According to r2SCAN+rVV10, a shorted capacitor of tetragonal (P4mm) PbZr0.5Ti0.5O3 (001) between V(001) electrodes (17 cation planes thick, ending in PbO, ordered alloy, bcc V strained to fit the film, single domain, at the interface that the polarization points toward) (remark: not checked against measurements; the electrode is strained by up to 5.3%; an interface reacted) has a 2D density of O(film)···V(electrode) close contacts of 3.1 per nm², a shortest O(film)–V(electrode) distance of 1.96 Å, an average O(film)–V(electrode) contact distance of 1.96 Å, a 2D density of Pb(film)···V(electrode) close contacts of 18.9 per nm², a shortest Pb(film)–V(electrode) distance of 2.67 Å and an average Pb(film)–V(electrode) contact distance of 3.07 Å.